Computed values

Crystal	Case	Functional	⟨d(N–O)⟩ over 2 O neighbors of the defect N [Å]	net μ_spin [μB]
A-La₂O₃	N substitutional on O, q = +4, 4-fold coordinated O site, C1 symmetry (nearly Cs)	r²SCAN	1.367	1